First-principles data

NiVSi$_{3}$ (Cmmm, no. 65) was studied in DFT (PBEsol), where its magnetization M equals 0.2 μB per atom.
Within hybrid DFT (HSE06), Fe3CoMn2 (C2/m) (remark: doubtful: the run may have ended in a false, metastable or unconverged electronic or spin state) is found to have a magnetization M of 1.9 μB per atom.
Within DFT (r2SCAN), KDyO2 (R-3m) is found to have a magnetization M of 1.2 μB per atom.
NiCoNa$_{2}$O$_{4}$ (C2/m, no. 12) (+3.6% shear strain between [100] and [010]) was studied in DFT (PBEsol), where its magnetization M equals 0.1 μB per atom.
Within BLYP, CoRuSc$_{4}$ (P4/mmm, no. 123) is found to have a magnetization M of 0.1 μB per atom.
Within LDA (VWN), AlB2-type plutonium diboride (+3% uniaxial strain along [0001]) (remark: not the ground state) is found to have a magnetization M of 1.3 μB per atom.
Within OFR2, CrCo2Ge (P4/mmm) (+0.8% biaxial strain in the (110) plane) is found to have a magnetization M of 1.0 μB per atom.
AlFe$_{3}$Mo$_{2}$ (P4/mmm, no. 123) was studied in DFT (r2SCAN), where its magnetization M equals 0.6 μB per atom.
Within rev-vdW-DF2, MoCu$_{2}$Cl$_{6}$ (R-3, no. 148) is found to have a magnetization M of 0.2 μB per atom.
WMnLaO$_{6}$ (Cc, no. 9) was studied in PBE+U, where its magnetization M equals 0.4 μB per atom.
Tl2MnF4 (I4/mmm) (on the lattice of Cs2MnF4) was studied in rSCAN, where its magnetization M equals 0.7 μB per atom.
MnAu9Pt2 (P4/mmm) was studied in DFT (PBEsol), where its magnetization M equals 0.4 μB per atom.
Within B1WC, TbCs$_{3}$F$_{6}$ (Fm-3m, no. 225) is found to have a magnetization M of 0.6 μB per atom.
Co$_{3}$Ir (Pm-3m, no. 221) (on the lattice of IrPd3) was studied in WC, where its magnetization M equals 1.7 μB per atom.
PtCo$_{2}$ (C2/m, no. 12) (spins up-up-down-down) was studied in r²SCAN+SOC, where its magnetization M equals 0.0 μB per atom.
AgNi$_{3}$ (I4/mmm, no. 139) was studied in DFT (r2SCAN), where its magnetization M equals 0.5 μB per atom.
C$_{10}$H$_{24}$Cu$_{2}$N$_{4}$O$_{8}$ (P-1, no. 2) (at 4 GPa) was studied in LDA+U (remark: not the ground state), where its magnetization M equals 0.0 μB per atom.
MnZnAsO (P4/nmm, no. 129) (spins up-up-down-down) was studied in SOGGA, where its magnetization M equals 0.0 μB per atom.
Pt$_{5}$Cr (P4/mmm, no. 123) (+0.5% biaxial strain in the (001) plane) was studied in DFT-LDA, where its magnetization M equals 0.0 μB per atom.
Within HSEsol, PbCrF6 (I4/m) is found to have a magnetization M of 0.2 μB per atom.
Within DFT-LDA, VNbMo$_{2}$Se$_{8}$ (Pmm2, no. 25) is found to have a magnetization M of 0.0 μB per atom.
IrLaSbO$_{6}$ (P312, no. 149) was studied in TM, where its magnetization M equals 0.1 μB per atom.
Sr2CoN2O8 (C2/m) was studied in optPBE-vdW, where its magnetization M equals 0.2 μB per atom.
Within TM, CuGeO3 (R3c) is found to have a magnetization M of 0.2 μB per atom.
CoMnF$_{6}$ (R-3, no. 148) was studied in hybrid DFT (HSE06) (remark: not the ground state), where its magnetization M equals 0.8 μB per atom.
Within DFT (r2SCAN), ReCs$_{2}$F$_{2}$I$_{4}$ (I4/mmm, no. 139) is found to have a magnetization M of 0.3 μB per atom.
Within MGGAC, RuPd3Ge2Si2 (P4mm) is found to have a magnetization M of 0.1 μB per atom.
RhFe$_{3}$Si$_{4}$ (R3, no. 146) was studied in DFT (PBEsol), where its magnetization M equals 0.2 μB per atom.
Within DFT (r2SCAN), InFe$_{3}$Mg$_{2}$ (R-3m, no. 166) is found to have a magnetization M of 1.3 μB per atom.
Co$_{5}$Y (P6/mmm, no. 191) (+2% uniaxial strain along [11-20]) was studied in AM05, where its magnetization M equals 1.2 μB per atom. Experimentally, unstrained Co5Y (CaCu5 type, P6/mmm) has a saturation moment per atom of 1.37 μB (1.4 K).
Within DFT (r2SCAN), AlRuCrHf (F-43m, no. 216) (+2.4% biaxial strain in the (111) plane, other dimensions held) is found to have a magnetization M of 0.8 μB per atom.
Within DFT (PBEsol), Ni$_{2}$IrTa (P4/mmm, no. 123) (on the lattice of TaCoNi2) is found to have a magnetization M of 0.0 μB per atom.